DFT results

When tetragonal ZnP2(001) (9.2 Å film) is calculated with PW91 (remark: doubtful: it includes the strain energy of another functional's geometry), the E_surf is 0.5 J/m².